| Crystal | System | Theory | Remark | Result |
|---|---|---|---|---|
| hydroxylated m-ZrO2(-111) slab carrying 4.5 bridging OH per nm² | bis(cyclopentadienyl)ruthenium adsorbed, 1.33 nm² cell | r2SCAN+rVV10 | - | dipole moment change per cell upon adsorption (positive end outward = positive) 0.34 e Å; ΔE_ZPE of adsorption 0.04 eV; ΔS_ads (harmonic, 250 °C, 1 bar) -166 J/(mol K) |
| amorphous HfO2 with 6.7 OH per nm² | 2,2,6,6-tetramethyl-3,5-heptanedione (enol) adsorbed, 2.39 nm² cell | r2SCAN+rVV10 | one patch of a glass that a learned potential made | dipole moment change per cell upon adsorption (positive end outward = positive) 0.59 e Å; ΔE_ZPE of adsorption 0.00 eV; ΔS_ads (harmonic, 250 °C, 1 bar) -209 J/(mol K) |
| Si3N4 (amorphous, 4.3 NH2/nm² and 4.3 NH/nm²) with the adsorbate from Mo(cht)(CO)3 → Mo(cht)(CO)2* + CO | H2 adsorbed, 1.16 nm² cell | r2SCAN+rVV10 | one patch of a glass that a learned potential made; the slab has a lower form | dipole moment change per cell upon adsorption (positive end outward = positive) 0.00 e Å; ΔE_ZPE of adsorption 0.06 eV; ΔS_ads (harmonic, 250 °C, 1 bar) -78 J/(mol K) |
| bare (110) face of molybdenum | 3-hexyne adsorbed, 1.12 nm² cell | r2SCAN+rVV10 | - | dipole moment change per cell upon adsorption (positive end outward = positive) 0.49 e Å; ΔΦ -0.81 eV; ΔE_ZPE of adsorption -0.03 eV; ΔS_ads (harmonic, 250 °C, 1 bar) -205 J/(mol K) |
| amorphous MoO3 surface bearing 4.1 OH groups per square nanometer, a model of the native oxide on Mo metal | MoF6 adsorbed, 1.46 nm² cell | r2SCAN+rVV10 | one patch of a glass that a learned potential made | dipole moment change per cell upon adsorption (positive end outward = positive) -0.12 e Å; ΔE_ZPE of adsorption 0.06 eV; ΔS_ads (harmonic, 250 °C, 1 bar) -179 J/(mol K) |
| amorphous TiO2 with 4.1×10¹⁴ OH/cm² | methoxo(methyl)bis(methylcyclopentadienyl)hafnium adsorbed, 1.46 nm² cell | r2SCAN+rVV10 | one patch of a glass that a learned potential made | dipole moment change per cell upon adsorption (positive end outward = positive) 0.44 e Å; ΔE_ZPE of adsorption 0.14 eV; ΔS_ads (harmonic, 250 °C, 1 bar) -268 J/(mol K) |
| fluorine-terminated TiN(111) with fluorine on every site that the next nitrogen layer would occupy | (dimethylamino)trimethylsilane adsorbed, 0.93 nm² cell | r2SCAN+rVV10 | - | dipole moment change per cell upon adsorption (positive end outward = positive) 0.07 e Å; ΔΦ -0.13 eV; ΔE_ZPE of adsorption 0.02 eV; ΔS_ads (harmonic, 250 °C, 1 bar) -165 J/(mol K) |
| bare Ru(0001) | bis(cyclopentadienyl)nickel adsorbed, 1.01 nm² cell | r2SCAN+rVV10 | crowded by its periodic images; the adsorbed molecule has a nearly broken bond | dipole moment change per cell upon adsorption (positive end outward = positive) 0.79 e Å; ΔΦ -1.46 eV; ΔE_ZPE of adsorption -0.15 eV; ΔS_ads (harmonic, 250 °C, 1 bar) -204 J/(mol K) |
| bare Cu(111) | HfI4 adsorbed, 0.88 nm² cell | r2SCAN+rVV10 | - | dipole moment change per cell upon adsorption (positive end outward = positive) 0.27 e Å; ΔΦ -0.55 eV; ΔE_ZPE of adsorption 0.00 eV; ΔS_ads (harmonic, 250 °C, 1 bar) -185 J/(mol K) |
| methylated a-SiO2 representing SiOCH, with surface densities of 2.8 nm⁻² for Si-CH3 and 1.4 nm⁻² for OH | 1,3-diisopropylimidazol-2-ylidene adsorbed, 1.45 nm² cell | r2SCAN+rVV10 | one patch of a glass that a learned potential made; the slab may have a lower form | dipole moment change per cell upon adsorption (positive end outward = positive) 1.02 e Å; ΔE_ZPE of adsorption 0.08 eV; ΔS_ads (harmonic, 250 °C, 1 bar) -202 J/(mol K) |
| bare W(110) | pentanenitrile adsorbed, 1.13 nm² cell | r2SCAN+rVV10 | - | dipole moment change per cell upon adsorption (positive end outward = positive) 0.43 e Å; ΔΦ -0.69 eV; ΔE_ZPE of adsorption -0.03 eV; ΔS_ads (harmonic, 250 °C, 1 bar) -206 J/(mol K) |
| Si(100) (2×1) reconstructed surface with every dimer atom capped by one H | Si2H6 adsorbed, 1.18 nm² cell | r2SCAN+rVV10 | - | dipole moment change per cell upon adsorption (positive end outward = positive) -0.02 e Å; ΔE_ZPE of adsorption 0.04 eV; ΔS_ads (harmonic, 250 °C, 1 bar) -141 J/(mol K) |
| H-terminated Si0.5Ge0.5(100)-(2×1) (one H per dimer atom) | GeH4 adsorbed, 1.22 nm² cell | r2SCAN+rVV10 | one random arrangement of the alloy | dipole moment change per cell upon adsorption (positive end outward = positive) 0.01 e Å; ΔE_ZPE of adsorption 0.03 eV; ΔS_ads (harmonic, 250 °C, 1 bar) -111 J/(mol K) |
| amorphous Al2O3 with 7.2×10¹⁴ OH/cm² | BCl3 adsorbed, 1.11 nm² cell | r2SCAN+rVV10 | includes a surface proton's move; one patch of a glass that a learned potential made; the slab has a lower form | dipole moment change per cell upon adsorption (positive end outward = positive) -0.51 e Å; ΔE_ZPE of adsorption 0.09 eV; ΔS_ads (harmonic, 250 °C, 1 bar) -174 J/(mol K) |
| amorphous Ta2O5 with 4.7×10¹⁴ OH/cm² | butanethiol adsorbed, 1.27 nm² cell | r2SCAN+rVV10 | one patch of a glass that a learned potential made; the slab has a lower form | dipole moment change per cell upon adsorption (positive end outward = positive) -0.05 e Å; ΔE_ZPE of adsorption 0.06 eV; ΔS_ads (harmonic, 250 °C, 1 bar) -192 J/(mol K) |
| 4H-SiC(0001) slab with every top-layer silicon atom terminated by one hydrogen atom | bis(ethylcyclopentadienyl)ruthenium adsorbed, 0.98 nm² cell | r2SCAN+rVV10 | crowded by its periodic images; on the hexagonally stacked one of this polytype's two terraces | dipole moment change per cell upon adsorption (positive end outward = positive) 0.04 e Å; ΔE_ZPE of adsorption -0.01 eV; ΔS_ads (harmonic, 250 °C, 1 bar) -170 J/(mol K) |
| θ-TaN(0001), with a full layer of NH in the places of the next N | H2 adsorbed, 0.89 nm² cell | r2SCAN+rVV10 | - | dipole moment change per cell upon adsorption (positive end outward = positive) 0.00 e Å; ΔΦ 0.02 eV; ΔE_ZPE of adsorption 0.05 eV; ΔS_ads (harmonic, 250 °C, 1 bar) -71 J/(mol K) |
| Ge(100)-p(2×2) (bare surface, buckled dimers) | SiH3Cl adsorbed, 1.28 nm² cell | r2SCAN+rVV10 | - | dipole moment change per cell upon adsorption (positive end outward = positive) 0.23 e Å; ΔE_ZPE of adsorption 0.02 eV; ΔS_ads (harmonic, 250 °C, 1 bar) -132 J/(mol K) |
| wurtzite CoO(0001) with 5.7 bridging OH per nm² (a model of cobalt's native oxide) | aniline adsorbed, 1.40 nm² cell | r2SCAN+rVV10 | includes a rearrangement of the surface | dipole moment change per cell upon adsorption (positive end outward = positive) 0.09 e Å; ΔE_ZPE of adsorption 0.05 eV; ΔS_ads (harmonic, 250 °C, 1 bar) -189 J/(mol K) |
| bare (0001) face of cobalt | bis(cyclopentadienyl)dihydridomolybdenum adsorbed, 0.84 nm² cell | r2SCAN+rVV10 | crowded by its periodic images; the adsorbed molecule has a nearly broken bond | dipole moment change per cell upon adsorption (positive end outward = positive) 0.78 e Å; ΔΦ -1.68 eV; ΔE_ZPE of adsorption -0.19 eV; ΔS_ads (harmonic, 250 °C, 1 bar) -189 J/(mol K) |
| AlN(0001) with θ(NH2) = 0.75 and θ(NH3) = 0.25 on top-layer Al, holding the chemisorbed fragment from N-H* + MoF6 → N-MoF5* + HF | H2 adsorbed, 1.00 nm² cell | r2SCAN+rVV10 | the polar slab has an unscreened field; the precursor's own reaction is doubtful; the reference surface relaxed to a lower form | dipole moment change per cell upon adsorption (positive end outward = positive) 0.03 e Å; ΔE_ZPE of adsorption 0.06 eV; ΔS_ads (harmonic, 250 °C, 1 bar) -78 J/(mol K) |
| model native oxide of Cu: Cu2O(100), bridging OH coverage 5.6 per nm² | H2 adsorbed, 1.43 nm² cell | r2SCAN+rVV10 | - | dipole moment change per cell upon adsorption (positive end outward = positive) 0.01 e Å; ΔE_ZPE of adsorption 0.04 eV; ΔS_ads (harmonic, 250 °C, 1 bar) -62 J/(mol K) |
| bare CoSi2(111), ending in a Si-Co-Si trilayer | HfCl4 adsorbed, 1.10 nm² cell | r2SCAN+rVV10 | - | dipole moment change per cell upon adsorption (positive end outward = positive) -0.09 e Å; ΔΦ 0.12 eV; ΔE_ZPE of adsorption 0.03 eV; ΔS_ads (harmonic, 250 °C, 1 bar) -174 J/(mol K) |